DFT results

compound & space group & system & theory & remark & result \\
\hline
KMnF$_{2}$Cl$_{2}$ & C2/m & neutral potassium vacancy, 24-atom supercell, elemental reference states & r2SCAN+rVV10 & not the ground state; doubtful: it includes the strain energy of another functional's geometry & E$_{form}$ 5.5 eV \\
V$_{3}$PtRh$_{4}$ & Amm2 & - & r2SCAN meta-GGA & - & atomic volume 14 Å³ per atom \\
K3NaMo2O8 & P-3m1 & S substituting for O (3-fold site), 1 in 24 & HSE06 hybrid DFT & - & calculated maximum gap around the Fermi energy 4.847 eV; calculated energy of the lowest unoccupied state relative to the highest occupied state 4.847 eV \\
Fe$_{7}$B$_{3}$ & P6$_{3}$mc & - & r2SCAN meta-GGA & - & mean density of states in a window of roughly ±0.4 eV centred on E$_{F}$ 0.525 states/eV per atom; electron spin polarization in an energy window around E$_{F}$ -34.44 %; maximum spin magnetic moment on a single atom 2.367 μ_B \\